Computed values

| Compound | Case | Method | Remark | Thermochemical threshold at 0 K [eV] |
|---|---|---|---|---|
| electron-induced heterolytic cleavage RuO2F → RuO2⁺ + F⁻ in the gas phase | - | B2GP-PLYP-D3(BJ)//ωB97X-D3(BJ) | not checked against measurements | 10.90 |
| gas-phase dissociative ionization e⁻ + MoCl2(NCMe) → MoCl(NCMe)⁺ + Cl + 2 e⁻ | NCMe: acetonitrile | B2GP-PLYP-D3(BJ)//ωB97X-D3(BJ) | not checked against measurements | 11.10 |
| the gas-phase dissociative electron attachment e⁻ + Ga(NHMe) → Ga + NHMe⁻ | - | B2GP-PLYP-D3(BJ)//ωB97X-D3(BJ) | not checked against measurements | 3.03 |
| the gas-phase ion-pair formation e⁻ + SnOF → SnF⁺ + O⁻ + e⁻ | - | CCSD(T)//ωB97X-D3(BJ) | not checked against measurements | 9.25 |
| EI fragmentation SnH2(C2H4) + e⁻ → [C2H4]⁺ + SnH2 + 2e⁻ (gas phase) | - | r2SCAN-D4//ωB97X-D3(BJ) | not checked against measurements | 10.85 |
| reaction AlO(OH)(g) + e⁻ → Al(OH)⁺(g) + O(g) + 2e⁻ | - | B2GP-PLYP-D3(BJ)//ωB97X-D3(BJ) | not checked against measurements | 13.25 |
| the gas-phase dissociative electron attachment e⁻ + BEt2Cl → BEtCl⁻ + C2H5 | - | r2SCAN-D4//ωB97X-D3(BJ) | not checked against measurements | 3.50 |
| gas-phase dissociative ionization e⁻ + iPrOH → iPr + OH⁺ + 2 e⁻ | parent molecule: isopropanol | r2SCAN-D4//ωB97X-D3(BJ) | - | 16.70 |
| NiBr + Cl⁻ channel of DEA to gaseous NiClBr | - | r2SCAN-D4//ωB97X-D3(BJ) | not checked against measurements | 0.66 |
| the gas-phase ion-pair formation e⁻ + SnH2(CF3) → SnH(CF3)⁺ + H⁻ + e⁻ | - | CCSD(T)//ωB97X-D3(BJ) | not checked against measurements | 10.25 |
| reaction TaHCl4(g) + e⁻ → TaCl4⁺(g) + H(g) + 2e⁻ | - | PBE0-D3(BJ)//ωB97X-D3(BJ) | not checked against measurements | 9.52 |
| electron-induced heterolytic cleavage SeO2F2 → SeOF2⁺ + O⁻ in the gas phase | - | B2GP-PLYP-D3(BJ)//ωB97X-D3(BJ) | not checked against measurements | 12.64 |
| the gas-phase dissociative ionization e⁻ + AlH2(CF3) → AlH(CF3) + H⁺ + 2 e⁻ | - | B2GP-PLYP-D3(BJ)//ωB97X-D3(BJ) | not checked against measurements | 17.08 |
| dissociative ionization of gaseous BOCl2 into BCl2 + O⁺ + 2 e⁻ by electron impact | - | PBE0-D3(BJ)//ωB97X-D3(BJ) | not checked against measurements | 19.60 |
| dissociative ionization of gaseous CuFCl into CuF + Cl⁺ + 2 e⁻ by electron impact | - | ωB97M-V//ωB97X-D3(BJ) | not checked against measurements; the double hybrid and the other functionals disagree | 15.88 |
| Bi–Cl bond scission on electron attachment to gas-phase BiCl giving Bi⁻ and neutral Cl | - | r2SCAN-D4//ωB97X-D3(BJ) | not checked against measurements | 2.04 |
| gas-phase ion-pair formation e⁻ + Sn(CH2tBu)Cl3 → SnCl3⁻ + CH2tBu⁺ (rearranged) + e⁻ | - | r2SCAN-D4//ωB97X-D3(BJ) | not checked against measurements | 5.07 |
| SiBrI + Cl⁻ channel of DEA to gaseous SiClBrI | - | ωB97M-V//ωB97X-D3(BJ) | not checked against measurements | -0.77 |
| B(OH)2⁺ formation from an isolated B2(OH)4 molecule (e⁻ + B2(OH)4 → B(OH)2 + B(OH)2⁺ + 2e⁻) | parent molecule: tetrahydroxydiboron | B2GP-PLYP-D3(BJ)//ωB97X-D3(BJ) | not checked against measurements | 11.05 |
| reaction HfH2Cl(g) + e⁻ → HfH2⁺(g) + Cl(g) + 2e⁻ | - | PBE0-D3(BJ)//ωB97X-D3(BJ) | not checked against measurements | 12.46 |
| gas-phase dissociative ionization e⁻ + RhMe(CO)3 → Rh(CO)3 + CH3⁺ + 2 e⁻ | - | r2SCAN-D4//ωB97X-D3(BJ) | not checked against measurements | 12.36 |
| dissociative ionization of gaseous CHF2OCH3 into CHF2OCH2 + H⁺ + 2 e⁻ by electron impact | parent molecule: difluoromethyl methyl ether | PBE0-D3(BJ)//ωB97X-D3(BJ) | - | 17.72 |
| gas-phase dissociative electron attachment e⁻ + BMe2(NHMe) → BMe2 + NHMe⁻ | - | PBE0-D3(BJ)//ωB97X-D3(BJ) | not checked against measurements | 5.13 |
| gas-phase dissociative electron attachment e⁻ + SnMe(NH2) → Sn(NH2) + CH3⁻ | - | ωB97M-V//ωB97X-D3(BJ) | not checked against measurements | 2.42 |
| gas-phase ion-pair formation e⁻ + Ge(tBu)Cl3 → Ge(tBu)Cl2⁺ + Cl⁻ + e⁻ | - | PBE0-D3(BJ)//ωB97X-D3(BJ) | not checked against measurements | 7.76 |
| electron-induced heterolytic cleavage CFClBr → CFCl⁺ + Br⁻ in the gas phase | - | CCSD(T)//ωB97X-D3(BJ) | not checked against measurements | 8.67 |
| the gas-phase dissociative ionization e⁻ + CH2Br2 → CH2Br⁺ + Br + 2 e⁻ | - | CCSD(T)//ωB97X-D3(BJ) | - | 11.27 |
| gas-phase dissociative ionization e⁻ + MoO(OMe) → MoO⁺ + OCH3 + 2 e⁻ | - | r2SCAN-D4//ωB97X-D3(BJ) | not checked against measurements; a ground state's spin is unsure | 12.03 |
| the gas-phase ion-pair formation e⁻ + dmap → (CH3)2NCH2C(O)CH3⁺ + H⁻ + e⁻ | parent molecule: 1-dimethylamino-2-propoxyl radical | r2SCAN-D4//ωB97X-D3(BJ) | not checked against measurements | 7.51 |
| SiCl + Br⁻ channel of DEA to gaseous SiClBr | - | ωB97M-V//ωB97X-D3(BJ) | not checked against measurements | 0.52 |
| electron ionization of gaseous CaF with loss of a neutral fluorine atom to leave Ca⁺ + 2e⁻ | - | CCSD(T)//ωB97X-D3(BJ) | not checked against measurements | 11.56 |
| gas-phase dissociative electron attachment e⁻ + GaCl2(OSiMe3) → GaCl2 + OSiMe3⁻ | - | ωB97M-V//ωB97X-D3(BJ) | not checked against measurements | 1.51 |